Q: What does r2SCAN give for CaO$_6$TeZn$_2$ (No. 146) (remark: signs depend on the cell's orientation)?
A: The r$_{33}$ is 2.61 pm/V, the r$_{13}$ is 1.85 pm/V, the r$_{51}$ is 1.06 pm/V, the r$_{11}$ is -0.62 pm/V, the r$_{22}$ is -0.39 pm/V and the r$_{41}$ is -0.24 pm/V.

Q: What does r²SCAN and r²SCAN+rVV10 give for indium tin selenide (In$_2$SnSe$_5$) (No. 1) (remark: signs depend on the cell's orientation)?
A: The r$_{63}$ is 2.06 pm/V, the r$_{42}$ is 1.71 pm/V, the r$_{62}$ is -1.45 pm/V, the r$_{33}$ is 0.53 pm/V, the r$_{21}$ is 0.50 pm/V and the r$_{12}$ is 0.02 pm/V.

Q: What does r2SCAN give for wurtzite beryllium sulfide (remark: signs depend on the cell's orientation)?
A: The r$_{33}$ is 0.46 pm/V, the r$_{13}$ is -0.22 pm/V and the r$_{51}$ is -0.15 pm/V.

Task: estimate the r2SCAN result for BaPd(IO3)4 (P1) (remark: signs depend on the cell's orientation).
Answer: r$_{22}$ 1.31 pm/V, r$_{12}$ 1.29 pm/V, r$_{23}$ 1.12 pm/V, r$_{41}$ 1.09 pm/V, r$_{52}$ -0.41 pm/V and r$_{13}$ -0.03 pm/V

Task: estimate the r2SCAN result for BBa$_3$O$_7$P (No. 186) (remark: signs depend on the cell's orientation).
Answer: r$_{13}$ -0.81 pm/V, r$_{33}$ 0.62 pm/V and r$_{51}$ 0.27 pm/V

Task: estimate the r2SCAN result for copper phosphide (Cu$_3$P$_{11}$) (No. 8) (remark: signs depend on the cell's orientation).
Answer: r$_{53}$ 0.29 pm/V, r$_{13}$ 0.25 pm/V, r$_{31}$ 0.14 pm/V and r$_{51}$ 0.01 pm/V

Task: estimate the r2SCAN result for Al11O15N (P1) (remark: signs depend on the cell's orientation).
Answer: r$_{12}$ 0.17 pm/V, r$_{33}$ 0.12 pm/V, r$_{61}$ 0.09 pm/V, r$_{43}$ -0.07 pm/V, r$_{22}$ 0.05 pm/V and r$_{51}$ -0.05 pm/V

Task: estimate the r²SCAN and r²SCAN+rVV10 result for Ag2HgI4 (I-4) (remark: signs depend on the cell's orientation).
Answer: r$_{41}$ -13.2 pm/V, r$_{63}$ -10.2 pm/V, r$_{51}$ 1.58 pm/V and r$_{13}$ 1.28 pm/V